First-principles data

| crystal | space group | system | method | remark | result |
|---|---|---|---|---|---|
| amorphous mixed oxide of indium, gallium and zinc in the atomic proportions 2:3:1 | - | O atom (bonded to 2 In and 2 Ga; to 1 In and 2 Ga without the defect; 3.42 Å from the defect) at an O vacancy (charge +2; the missing O was bonded to 1 In and 2 Ga; nearest metals Ga at 2.0 Å, In at 2.0 Å, Ga at 3.0 Å, Ga at 3.1 Å and Ga at 3.5 Å) | HSE06 on r2SCAN geometries | such values missed their lab check; a learned potential made the glass | ¹⁷O quadrupolar coupling constant C_Q -1.94 MHz |
| amorphous SiO_x network with stoichiometry x = 1.75 (represented by Si$_{40}$O$_{70}$) | - | reaction Si-Si + HCl → Si-Cl + H-Si of one molecule with one Si-Si bond, at a 2.38 Å bond chosen as representative, where the Si under attack is bound to 3 O and 1 Si and the departing Si to 3 O and 1 Si, the latter's back bonds at 107°, 108° and 118° to the bond | r2SCAN+rVV10 | this method missed its lab check on reaction energies; the glass is a bond-switching model | Gibbs free energy of reaction at 25 °C with each gas at 1 bar 0.70 eV; Gibbs free energy of reaction at 400 °C with each gas at 1 bar 1.32 eV; Gibbs free energy of reaction at 900 °C with each gas at 1 bar 2.13 eV |
| an extra O atom in amorphous Ni50Zr50 | - | in one cell, at the highest saddle of the easiest endless path, with nearby atoms Ni 1.92, Zr 2.05, Zr 2.09, Zr 2.45 Å away, without zero-point energy | r²SCAN | not checked against measurements; for H in metallic glasses such barriers are mostly above the measured ones; a learned potential made the glass | activation energy of permeability (per atom, from triplet-state O$_{2}$ gas) -3.62 eV; energy barrier to diffusion E$_{diff}$ 1.65 eV |
| bulk solid phase of SrF$_{2}$ | Fm-3m | etch reaction SrF2(s) + CH3COOH(g) → SrF(CH3COO)(g) + HF(g) | HSE06-D3(BJ)//r2SCAN+rVV10 | only r2SCAN+rVV10 has a lab check's verdict | overall reaction energy, normalized per atom removed 4.18 eV |
| Ta$_{3}$N$_{5}$ | No. 63 | B incorporated on the N sublattice, Wyckoff 4c, CN = 4 (Ta), d$_{avg}$ = 2.14 Å | HSE | - | nearest-neighbor B-N distance (charge state +4) 1.47 angstrom; off-center displacement of B (charge state +4) 3.19 angstrom |
| elementary step *C$_{6}$H$_{6}$ → *cyclo[CCHCHCHCHCH] + *H on the Ir(100) facet | - | - | optB88-vdW//rev-vdW-DF2 | the same calculation in rev-vdW-DF2 missed its lab check | activation barrier relative to the adsorbed reactant 1.43 eV; TS energy vs. gas-phase reactant -1.48 eV |
| amorphous Si$_{36}$N$_{22}$C$_{28}$H$_{54}$ (SiCN:H, [H] = 39 at.%) | - | one CO2 molecule, at one cell's bottleneck, in a ring of 14 Si, 8 C and 6 N atoms, centred 1.98 Å from the nearest atom of the undisturbed glass, closest contact O to H 2.27 Å | transition-state theory on r2SCAN+rVV10 | not checked against measurements; the glass is a bond-switching model; may hold only below about 10^4 Pa; for the intact gas, which may also react with the glass; uncertain by an order of magnitude or more; a real film may be far more permeable | log_10 of the 25 °C dilute-gas permeability through that cell, expressed in mol s⁻¹ m⁻¹ Pa⁻¹ -19.1 |
| bare Mo(110) | - | band of the up-and-down vibration of H bonded to three Mo (mixed with the in-plane vibration of H bonded to three Mo; one mode per cell) at the reacting site before the step Et* + H* → C2H6 (earlier: C2H6 dissociates at a bond to H), 1.1 nm² cell | rev-vdW-DF2 | such values missed their lab check in r2SCAN+rVV10 | harmonic frequency ω 1124 1/cm |